Calculated properties

Co$_4$Ru$_3$Ge$_2$Si$_2$ (P3m1, no. 156), Ru-site Pt (7-fold site), site fraction 1/9 by PET-OMat-S (machine-learned potential) -> substitution energy -0.47 eV
U2Ni2In (P4/mbm), Al substituting for In, 1 in 6 by HSE (remark: doubtful: it includes the strain energy of another functional's geometry) -> substitution energy -0.30 eV
Zn$_2$NiSr$_2$P$_3$ (P6$_3$/mmc, no. 194), Sr-site Zr, site fraction 1/12 by r2SCAN+rVV10 -> substitution energy 0.34 eV
TaBiBa$_2$O$_6$ (R$\bar{3}$, no. 148), Ba-site La, site fraction 1/8 by MACE-MPA-0 (machine-learned potential) -> substitution energy -0.85 eV
Ni$_4$Hf$_3$Ge$_2$Si$_2$ (C2/m, no. 12), Si-site Ga, site fraction 1/6 by BEEF-vdW (remark: doubtful: it includes the strain energy of another functional's geometry) -> substitution energy 0.86 eV
Cu$_3$AgSr$_2$As$_4$ (C222, no. 21), Cu-site Au (4-fold site), site fraction 1/9 by HSE -> substitution energy 0.08 eV
aluminium monoselenide (P6$_3$mc, no. 186), Se-site As (site 4 of 4), site fraction 1/24 by rVV10 -> substitution energy 1.68 eV
Bi$_4$Sb$_2$Se$_4$Te$_5$ (P1, no. 1), Sb-site Pb (next to 4 Se and 2 Te), site fraction 1/4 by r2SCAN+rVV10 -> substitution energy -0.45 eV
pyrite-type GeN$_2$ (Pa$\bar{3}$, no. 205), N-site C, site fraction 1/16 by SCAN (remark: doubtful: it includes the strain energy of another functional's geometry) -> substitution energy 1.58 eV
zirconium triselenide (P2$_1$/m, no. 11), Zr-site Fe, site fraction 1/8 by r2SCAN+rVV10 -> substitution energy 5.00 eV
Zr3CN2 (P-6m2), O substituting for N (site 1 of 2), 1 in 12 by r²SCAN -> substitution energy -2.00 eV
Ru2NiCuAl4 (Cm), Co substituting for Ni, 1 in 4 by r2SCAN+rVV10 (remark: doubtful: it includes the strain energy of another functional's geometry) -> substitution energy 0.36 eV
Al$_2$Cu$_2$Ni (R3m, no. 160), Al-site Sn (next to 6 Al and 6 Cu), site fraction 1/14 by HSE (remark: doubtful) -> substitution energy 1.12 eV
Ge$_4$SSe$_3$ (Pc, no. 7), Se-site Sb (site 2 of 3), site fraction 1/12 by r²SCAN (remark: doubtful: it includes the strain energy of another functional's geometry) -> substitution energy 1.65 eV
Bi$_2$Mg$_2$Sr (P$\bar{1}$, no. 2), Sr-site Y, site fraction 1/5 by HSE (remark: doubtful: it includes the strain energy of another functional's geometry) -> substitution energy 1.57 eV
ramsdellite titanium(IV) oxide (Pnma, no. 62), Ti-site Na, site fraction 1/8 by MACE-MPA-0 (machine-learned potential) -> substitution energy 7.51 eV
ZnPdY (P31m, no. 157), Zn-site In, site fraction 1/9 by vdW-DF-cx (remark: doubtful: it includes the strain energy of another functional's geometry) -> substitution energy -0.17 eV
MgAg2Sn (P4/mmm), In substituting for Sn, 1 in 8 by TM (remark: doubtful: it includes the strain energy of another functional's geometry) -> substitution energy 0.13 eV
HgZnSn2Sb4 (I-4), In substituting for Sn (site 2 of 2), 1 in 8 by SG4 -> substitution energy 0.01 eV
ZnAgSrSi$_2$ (I$\bar{4}$m2, no. 119), Zn-site In, site fraction 1/5 by HSE (remark: doubtful: it includes the strain energy of another functional's geometry) -> substitution energy 0.28 eV
tetragonal Nb$_4$N$_3$, Nb-site Cd (5-fold site), site fraction 1/20 by SevenNet-0 (machine-learned potential) -> substitution energy 3.30 eV
Ga4AlN2P3 (R3m), Si substituting for Ga (site 3 of 4), 1 in 12 by r2SCAN+SOC (remark: doubtful: it includes the strain energy of another functional's geometry) -> substitution energy 0.57 eV
Cd$_3$AsI$_3$ (Pm, no. 6), As-site Sn, site fraction 1/4 by GGA-PBEsol (remark: doubtful) -> substitution energy 1.43 eV
hcp metallic silver, substitutional In, site fraction 1/36 by GGA-PBEsol (remark: doubtful) -> substitution energy -0.59 eV
Ga$_4$PdSc (P2$_1$/m, no. 11), Ga-site Si (5-fold site), site fraction 1/16 by r²SCAN -> substitution energy 0.42 eV
chalcopyrite silver selenogallate (I$\bar{4}$2d, no. 122), Ga-site In, site fraction 1/8 by r2SCAN+rVV10 (remark: doubtful: it includes the strain energy of another functional's geometry) -> substitution energy 0.12 eV
Be$_2$Si$_2$P$_3$As (C2, no. 5), Si-site Ge, site fraction 1/16 by TM (remark: doubtful: it includes the strain energy of another functional's geometry) -> substitution energy 0.37 eV
Ta3Sn (Pm-3n), La substituting for Ta, 1 in 24 by GGA-PBEsol -> substitution energy 2.09 eV
Zn$_3$Ti$_3$N (Fd$\bar{3}$m, no. 227), Ti-site Hf, site fraction 1/12 by GGA-PBEsol -> substitution energy 0.13 eV
InGa4As4Sb (Imm2), Te substituting for Sb, 1 in 5 by GGA-PBEsol (remark: doubtful) -> substitution energy -0.13 eV
Al4P2AsSb (Amm2), Se substituting for As, 1 in 6 by GAM (remark: doubtful) -> substitution energy 0.46 eV
SnPt$_2$Y$_2$ (P4/mbm, no. 127), Pt-site Ag, site fraction 1/12 by r²SCAN (remark: doubtful: it includes the strain energy of another functional's geometry) -> substitution energy 1.65 eV